DFT results

LAK on r²SCAN geometries run on a-InGaZnO₄, O atom (bonded to 1 In, 1 Ga and 1 Zn; 2.86 Å from the defect) at interstitial H (charge -1; as H on metal; nearest metals Zn at 1.7 Å, Ga at 1.7 Å, Zn at 2.7 Å, Ga at 3.2 Å and Ga at 3.2 Å) (remark: such values missed their lab check; a learned potential made the glass; usually not the lowest form at this charge) finished: quadrupole coupling C_Q of ¹⁷O = 4.34 MHz